DFT results

Q: What does rev-vdW-DF2//r2SCAN+rVV10 give for the reaction O-SiHMe(OEt)* + H2O → O-SiHMe(OH)* + EtOH (co-reactant's ligand exchange; following O-H* + SiHMe(OEt)2 → O-SiHMe(OEt)* + EtOH; the grafted Si is bonded to one O of the surface) on α-cristobalite SiO2(101) with a single-silanol surface concentration of 4.9 × 10¹⁴ cm⁻² (lateral cell size 1.63 nm²) (remark: r2SCAN+rVV10 missed its lab check on barriers; a higher saddle may lie on the way)?
A: The E_a (from the adsorbed state) is 1.15 eV, the ΔE‡ relative to separated reactants is 0.42 eV and the E_a,rev (from adsorbed products) is 1.17 eV.